DFT results

crystal  case  theory  remark  C 1s XPS peak position on a binding-energy scale zeroed at the adsorbate-free surface's vacuum level and calibrated with one measured line [eV]
surface-hydroxylated m-HfO<sub>2</sub>(-111) (2.3 OH_t and 2.3 OH_br per nm²)  C atom (in C2H7N, which has no bond to the surface; bonded to 3 H and N; one of 2 alike) of reacted Hf(NMe2)4 (split into C6H18HfN3 (on Hf and O) and C2H7N (with H from the slab, with no bond to the surface)), adsorbate coverage of 0.76 per nm²  PBEsol ΔSCF on r2SCAN+rVV10 geometries  its lab check passed, but had no case like this; other products may be lower  290.71
α-cristobalite SiO2(101) with 4.9 single silanols per nm²  C atom (in a molecule with no bond to the surface; bonded to 3 H and Si; one of 6 alike) of intact adsorbed SiMe3(NHSiMe3), coverage 0.61 per nm²  PBEsol ΔSCF on r2SCAN+rVV10 geometries  its lab check passed, but had no case like this  289.44